Computed values

[rev-vdW-DF2] GeSb2Se2Te2 (R3m), +0.8% biaxial strain in the (0001) plane: volume = 28.7 Å³/atom
[r2SCAN+rVV10] IrPtO4 (P-3m1), biaxially strained by +1.6% in the (0001) plane: volume = 11.6 Å³/atom
[GFN1-xTB (tight binding)] GeSi7 (R3m), biaxially strained by -1.5% in the (0001) plane: volume = 21.8 Å³/atom
[EAM (force field)] TaCoAl (Cmmm), at 3 GPa (remark: doubtful: it relaxed to a cell whose proportions differ from the given one's by over 8%): volume = 14.5 Å³/atom